Computed values

monoclinic C$_{11}$H$_{12}$N$_{2}$O (P2$_{1}$, monoclinic) / r2SCAN+rVV10 / ⟨V$_{Bader}$⟩(C) 9.9 Å^3 / ⟨V$_{Bader}$⟩(H) 6.2 Å^3 / ⟨V$_{Bader}$⟩(O) 16.8 Å^3 / ⟨V$_{Bader}$⟩(N) 13.2 Å^3
monoclinic NbRuTe$_{2}$ (P2$_{1}$/c, monoclinic) / r2SCAN+rVV10 / ⟨V$_{Bader}$⟩(Ru) 17.3 Å^3 / ⟨V$_{Bader}$⟩(Nb) 14.6 Å^3 / ⟨V$_{Bader}$⟩(Te) 31.9 Å^3
monoclinic K$_{2}$TcI$_{4}$Cl$_{2}$ (C2/m, monoclinic) / r2SCAN+rVV10 / ⟨V$_{Bader}$⟩(K) 22.9 Å^3 / ⟨V$_{Bader}$⟩(Tc) 14.7 Å^3 / ⟨V$_{Bader}$⟩(I) 45.9 Å^3 / ⟨V$_{Bader}$⟩(Cl) 31.0 Å^3
hexagonal Ti$_{4}$AlSnN$_{2}$ (P$\bar{6}$m2, hexagonal) / DFT-r2SCAN / ⟨V$_{Bader}$⟩(Ti) 10.2 Å^3 / ⟨V$_{Bader}$⟩(Al) 21.5 Å^3 / ⟨V$_{Bader}$⟩(Sn) 24.0 Å^3 / ⟨V$_{Bader}$⟩(N) 11.6 Å^3